Computed values

* Al at the Σ3 (112)[1-10] symmetric tilt grain boundary in bcc Mo, substituting for Mo 1.4 Å from the boundary plane, one solute atom per 0.73 nm²: r2SCAN (remark: this method missed its lab check) E_seg relative to a substitutional site in bulk Mo (negative if bound) -0.03 eV